DFT results

Task: estimate the DFT-HSE06 result for the (Ge(Si) + V(Si)) complex in diamond cubic silicon (charge +1, spin 1/2, about Cs symmetry, nucleus: Si with 3 Si at 2.34 to 2.37 Å and 1 Ge at 2.40 Å, 5.99 Å from the atom with the most spin) (remark: sensitive to the k-mesh; the isotropic part lacks core polarization).
Answer: isotropic ²⁹Si hyperfine coupling a -14.1 MHz and axial ²⁹Si hyperfine coupling b (A∥ = a + 2b) -3.82 MHz